compound  symmetry  functional  field gradient Vzz (Sc) [×10²¹ V/m²]  field gradient's asymmetry (Sc)  quadrupole coupling size (Sc) [MHz]  highest NQR line (Sc) [MHz]
AuAg3Sc  Cm, monoclinic  DFT (r2SCAN)  1.36  0.88  7.21  1.42